First-principles data

tetragonal MgCuGe (space group I4/mmm, No. 139); r²SCAN; computed band gap E_g: 0.00 eV
Ag3MnBr6Cl2 (space group C2/m); HSE; computed band gap E_g: 0.22 eV
rhombohedral SrRhInSn (space group R3m, No. 160); HSE; computed band gap E_g: 0.00 eV
tetragonal Y2MnRh4P3 (space group P-4m2, No. 115); HSE; computed band gap E_g: 0.00 eV
triclinic C2H14Mn2N2O10P2 (space group P1, No. 1); HSE; computed band gap E_g: 5.21 eV
LiPaZrSe4 (space group Imma); HSE; computed band gap E_g: 0.00 eV
orthorhombic FeSbSe (space group Pmn2_1, No. 31); HSE; computed band gap E_g: 0.00 eV
monoclinic BaAgInP2 (space group C2/m, No. 12); HSE; computed band gap E_g: 0.65 eV
LiIrPt2 (space group Cmmm); HSE; computed band gap E_g: 0.00 eV
tetragonal SrMg2GeSi (space group I4mm, No. 107); r²SCAN; computed band gap E_g: 0.00 eV
Tl2TiCl6 (space group Fm-3m); HSE; computed band gap E_g: 3.00 eV
monoclinic CmNbO4 (space group P2/c, No. 13); HSE; computed band gap E_g: 4.59 eV